A Ga atom (neighbours O at 1.85, 1.89, 2.00 and 2.04 Å; H at 1.60 Å; nearest metal Ga at 2.92 Å; 1.6 Å from the defect) at an O vacancy with one H 4.1 Å away (charge +1; as H on metal; the missing O was bonded to 3 Ga; the metals nearest to the vacant site are Ga at 2.2 Å, Ga at 2.6 Å, Ga at 2.9 Å, Ga at 3.1 Å and Ga at 3.1 Å) in amorphous indium gallium oxide with an atomic In:Ga ratio of 1:5 was studied in r²SCAN (remark: such values missed their lab check; a learned potential made the glass), where its ⁷¹Ga quadrupolar coupling constant C_Q equals -16.8 MHz and its EFG asymmetry parameter η equals 0.69.
The band of the Ge-Si stretch of Si bonded to three C and Ge (one mode per cell) at the reacting site after the step Ge-H* + SiMe3(NMe2) → Ge-SiMe3* + HNMe2 on H-terminated Ge(100)-(2×1) (one H per dimer atom) (A$_{cell}$ = 1.3 nm²) was studied in PBEsol (remark: not checked against measurements; the product may have lower forms; rough, from few k-points), where its sum of the two in-plane components of the infrared intensity per cell equals 10 km/mol.
Within optB88-vdW//rev-vdW-DF2, scission of surface-bound CCHCHCC into surface-bound CCHCHC and a carbon adatom on Ir(100) (remark: the same calculation in rev-vdW-DF2 missed its lab check) is found to have a forward barrier E$_a$,fwd, referenced to the adsorbed reactant of 1.49 eV.
the decomposition of SiI$_3$N(CH$_3$)$_2$* into SiI$_2$N(CH$_3$)$_2$* and I* over the Mo/Si-terminated (110) facet of MoSi$_2$ in its tetragonal phase was studied in r²SCAN+rVV10//rev-vdW-DF2 (remark: not checked against measurements; an adsorbate has partly split), where its reaction energy for separately adsorbed reactants and products equals -1.07 eV.
Co$_\text{In}$ in bixbyite indium(III) oxide (Ia$\bar{3}$) (In site with O coordination number 6 and average bond distance 2.18 Å, supercell moment 4 μB for charge 0, 3 μB for charge -1) was studied in DD-r²SCAN + one-dimensional multiphonon theory with HSE06 coupling (remark: the carrier changes its orbital on the way; a real capture probably passes through an excited state; the host also self-traps holes; from an extrapolated curve; other routes probably dominate; such values missed their lab check badly, and real capture can be far faster), where its direct nonradiative multiphonon hole capture cross section at T = 300 K, initial charge state -1 equals 1.9e-18 cm².
Within RPBE//r²SCAN+rVV10, the reaction SnH4(g) → SnH3* + H* (dissociative adsorption) at the two atoms of the upper terrace's last dimer (bare Si and bare Si) on otherwise H-covered Si(001)-2×1 with rebonded SB steps (4.73 nm² cell) (remark: not checked against measurements) is found to have an energy of adsorption before reaction, with negative values for bound states of 0.02 eV and a reaction energy with the separated reactants as the zero of energy, to the product of -2.06 eV.
Within r²SCAN on r²SCAN+rVV10 geometries, a C atom (bonded to H and 2 C, and to Ga of the surface) of intact adsorbed acetylacetone (enol) on pristine (010) facet of β-phase Ga$_2$O$_3$ (coverage 0.73 × 10¹⁴ cm⁻²) (remark: the surface is metastable, as it has a lower form; at best metastable, as a reacted form is lower; a bond of the surface opens) is found to have an atoms-in-molecules (AIM) charge on C in the ground state of -0.20 e, an atoms-in-molecules (AIM) charge on C with the core vacancy present and its charge counted of -1.18 e and a Bader electrons gained by the adsorbate upon core-hole creation (overestimates the charge transfer) of 0.39.
a single F-for-O substitution in an amorphous oxide with cation composition In:Ga:Zn = 1:1:2 (site average) was studied in HISS + transition-state theory with r²SCAN prefactors (remark: a learned potential made the glass; not checked against measurements; a lower hop is often missed; one hop doesn't show how mobile it is), where its decimal logarithm of the per-second rate for F hopping to another site over the lowest barrier, charge +1, at 100 °C equals -10.0, its decimal logarithm of the per-second rate for F hopping to another site over the lowest barrier, charge +1, at 250 °C equals -3.3 and its decimal logarithm of the per-second rate for F hopping to another site over the lowest barrier, charge +1, at 400 °C equals 0.4.
Within r²SCAN on r²SCAN+rVV10 geometries, intact adsorbed H2O2 on amorphous InGaZnO$_4$ bearing 6.9 OH groups per square nanometer (coverage 0.86 × 10¹⁴ cm⁻²) (remark: one small patch, and a learned potential made the glass; the surface is metastable, as it has a lower form) is found to have an adsorbate-induced VL shift vs. the surface before adsorption of -0.05 eV.
Tc on Ga's site in zinc-blende GaAs (F-43m) (charge 0, atom: As with 1 Tc at 2.39 Å and 3 Ga at 2.47 Å, 2.4 Å from the defect) was studied in r²SCAN, where its QTAIM atomic charge of As in the ground state equals -0.56 e and its Bader charge difference Δq of As (defective minus pristine crystal) equals 0.11 e.
Within r²SCAN-D4/SMD//B3LYP-D4, the aqueous cleavage of the Si-O bond of SiF3-OSi(OH)3 (a cluster model of SiO2) by acid hydrolysis with H3O⁺ (6 further explicit waters, etchant at 1 mol/L, associative path) (remark: this method missed its lab check; probably too high, as the hydronium must stay beside the bond) is found to have a ΔG‡(25 °C, largest rise from reactants or any earlier minimum) of 37.5 kJ mol⁻¹ and a log10 of the per-bond transition state theory rate in s⁻¹ at 25 °C in 1 M etchant of 6.2.
gaseous Ga(allyl) (name: (allyl)gallium) was studied in G0W0@ωB97X-D3(BJ)//ωB97X-D3(BJ) (remark: not checked against measurements), where its negative of the energy of occupied level 8 relative to vacuum, counted from the highest, degenerate levels grouped equals 18.5 eV, its negative of the energy of occupied level 9 relative to vacuum, counted from the highest, degenerate levels grouped equals 21.6 eV, its negative of the energy of occupied level 10 relative to vacuum, counted from the highest, degenerate levels grouped equals 25.4 eV, its negative of the energy of occupied level 11 relative to vacuum, counted from the highest, degenerate levels grouped equals 25.5 eV and its negative of the energy of occupied level 12 relative to vacuum, counted from the highest, degenerate levels grouped equals 25.7 eV.